First-principles data

triclinic Rb$_2$Se$_2$O$_5$ in P1 by DFT-HSE06 -> calculated smallest valence-to-conduction band separation at the same k-point 4.97 eV, calculated band gap in the presence of spin-orbit coupling 4.88 eV
monoclinic BaMoTeO$_5$F$_2$ in P2$_1$/c by DFT-r2SCAN -> magnetization M 0.00 Bohr magnetons per atom
trigonal BaAg$_2$O$_2$ in P$\bar{3}$m1 by DFT-r2SCAN -> calculated E$_{gap}$ 0.28 eV
monoclinic NaV$_2$O$_4$ in C2/c by r²SCAN+U -> shear modulus 40 GPa, tensile modulus 103 GPa
triclinic Ba$_3$Al$_3$N$_5$ in P$\bar{1}$ by diffusion Monte Carlo on cohesion (with LDA's fixed nodes, against r²SCAN) -> DMC correction to E$_{coh}$ -0.07 eV/atom
orthorhombic Sr$_2$La$_2$O$_5$(110) surface in Cmce by DFT-r2SCAN -> γ$_{surf}$ 0.92 J/m²
monoclinic Li$_3$BiZn$_2$O$_6$ in C2/m by DFT-HSE06 -> calculated E$_{gap}$ 3.11 eV
orthorhombic SrGe$_6$N$_8$ in Imm2 by AFQMC on cohesion (with the RPA's size correction) -> atomisation energy per atom calculated with AFQMC 4.64 eV/atom, correlation share of E$_{coh}$ 49.2 %
P2-NaCoO2 in P63/mmc by DFT-r2SCAN -> ΔH$_f$ -1.57 eV/atom
rosiaite-type CaSb$_2$O$_6$ by AFQMC on cohesion (against r²SCAN) -> AFQMC correction to E$_{coh}$ -0.06 eV/atom
orthorhombic NaSCN in Pnma by DFT-r2SCAN -> compression modulus 17 GPa
tetragonal PdO in P42/mmc by DFT-r2SCAN -> shear modulus 36 GPa, tensile modulus 102 GPa
orthorhombic Li$_2$MnSi$_2$O$_6$ in Fdd2 by r²SCAN+U -> shear modulus 37 GPa, tensile modulus 95 GPa
triclinic SrY$_2$Si$_3$O$_{10}$ in P$\bar{1}$ by DFT-r2SCAN -> magnetization M 0.00 Bohr magnetons per atom
BiScTe3 in R3m by DFT-HSE06 -> calculated smallest valence-to-conduction band separation at the same k-point 1.44 eV
rhombohedral Fe$_6$CoSi in R$\bar{3}$m by DFT-r2SCAN -> V/N 11.5 Å³ per atom
monoclinic NaGa(SO$_4$)$_2$ in C2/m by r²SCAN+rVV10 -> magnetization M 0.00 Bohr magnetons per atom
2H-CuScO$_2$ in P6$_3$/mmc by DFT-r2SCAN -> compression modulus 150 GPa
trigonal MgNi$_2$O$_3$ in P$\bar{3}$m1 by DFT-r2SCAN -> magnetization M 0.00 Bohr magnetons per atom
Ag2Au3 in P4/m, (100) surface by DFT-PBEsol -> work function Φ 4.92 eV
orthorhombic Ba$_4$Ir$_3$O$_{10}$ in Cmce by DFT-r2SCAN -> ΔH$_f$ -1.97 eV/atom
tetragonal IrAu$_8$(411) surface in I4/mmm by DFT-r2SCAN -> γ$_{surf}$ 1.05 J/m²
orthorhombic CaPb$_3$Se$_4$ in Cmmm by r²SCAN+rVV10 -> ΔH$_f$ -1.07 eV/atom
monoclinic Ca$_4$AsCl$_5$(100) surface in C2/m by DFT-r2SCAN -> γ$_{surf}$ 0.21 J/m²